We ran DFT (r2SCAN) on a-Hf₀.₅₄Si₀.₂₄Al₀.₁₁Ti₀.₁₁O₁.₉₄₅ (remark: a learned potential made the glass) and found that its static dielectric constant is 12.8.